Calculated properties

| compound | system | method | remark | result |
|---|---|---|---|---|
| gaseous InEtCl | name: chloro(ethyl)indium | binary-encounter-Bethe (BEB) theory on Hartree-Fock orbitals with an ωB97M-V threshold | this method missed its lab check | total electron-impact ionization cross section at the peak 13.0 Å² |
| gaseous MnCp(CO)(PH3) | name: carbonyl(cyclopentadienyl)(phosphine)manganese | binary-encounter-Bethe (BEB) theory on G0W0 levels//ωB97X-D3(BJ) | not checked against measurements; a ground state's spin is unsure | total electron-impact ionization cross section at the peak 25.1 Å²; incident electron energy at maximum ionization cross section 76 eV |
| gaseous H2CN | name: methaniminyl radical | binary-encounter-Bethe (BEB) theory on G0W0 levels//ωB97X-D3(BJ) | this method missed its lab check | total electron-impact ionization cross section at the peak 4.27 Å² |
| gaseous TeI3 | name: tellurium triiodide | binary-encounter-Bethe (BEB) theory on G0W0 levels//ωB97X-D3(BJ) | this method missed its lab check | total electron-impact ionization cross section at the peak 22.8 Å² |